Calculated properties

In the lab, NiSb (P63/mmc) shows a formation enthalpy of -0.343 eV/atom (NiAs type, 298 K). When breithauptite (NiSb) [P6_3/mmc, No. 194] is calculated with DFT-r2SCAN, the energy of formation is -0.26 eV per atom.

In experiments on Na0.5Bi2.5Nb2O9 (alloy, Aurivillius, Cmc21), the optical gap is 3.46 eV (ceramic, 298 K, Tauc-Lorentz gap, spectroscopic ellipsometry). When Nb4Bi5NaO18 [Cm, No. 8] is calculated with DFT-HSE06, the calculated least direct gap is 4.08 eV.

We ran DFT-HSE06 on Sn12HfSr3O16 [P1, No. 1] and found that its calculated least direct gap is 0.76 eV.

When ordered Mg0.5Hg0.5S [P-4m2, No. 115] is calculated with DFT-r2SCAN, the density-of-states mass of the electrons is 0.19 mₑ, the density-of-states mass of the holes is 1.81 mₑ, the electrons' least distance to the next band, among the states near their edge is 2.63 eV, the electron mass in the lightest direction is 0.18 mₑ, the electron mass in the heaviest direction is 0.22 mₑ and the distance from the electrons' edge to the other spin's is 0.00 eV.

We ran DFT-r2SCAN on gamma′-AlCu3 and found that its volume is 12.1 Å³ per atom.

When Pt5Co3 [Cmmm, No. 65] is calculated with DFT-r2SCAN, the volume is 14.0 Å³ per atom.

We ran DFT-r2SCAN on BiSc2O2 [I4/mmm] and found that its surface energy of the lowest termination of the easiest face is 0.54 J/m² and its work function of the lowest termination of the easiest face is 4.81 eV.

We ran r2SCAN+rVV10 on zinc-blende ZnPo and found that its energy of formation is -0.27 eV per atom.

When Lu24Cu7MnO48 [P-1] is calculated with r2SCAN+U, the bulk modulus is 166 GPa.

In the lab, MgBaGe (P4/nmm) shows a density of 4.54 g/cm³ (anti-PbFCl type, directly measured density). When MgBaGe [P4/nmm, No. 129] is calculated with r2SCAN+rVV10, the density is 4.58 g/cm³, the cohesive energy is 3.36 eV/atom and the states at Fermi level is 0.079 per eV per atom.

We ran DFT-r2SCAN on SnPdLi4 [P3m1, No. 156] and found that its shear modulus is 20 GPa and its Young's modulus is 51 GPa.

When BiTiO3Cl [Pnma] is calculated with DFT-HSE06, the calculated least direct gap is 4.39 eV, the density is 5.37 g/cm³ and the energy above competing phases is 58 meV/atom.

When the BiCsSiS4 (1 0 0) surface [P2_1/c, No. 14] is calculated with DFT-r2SCAN, the surface energy is 0.15 J/m².

When Al3ZnZr2 [Cmmm, No. 65] is calculated with DFT-r2SCAN, the shear modulus is 79 GPa and the Young's modulus is 190 GPa.

We ran r2SCAN+rVV10 on the Al2ZnS4 (1 0 2) surface [I-4, No. 82] and found that its surface energy is 0.91 J/m².

When FeSbO4 [I4_1md, No. 109] is calculated with r2SCAN+U, the volume is 11.1 Å³ per atom.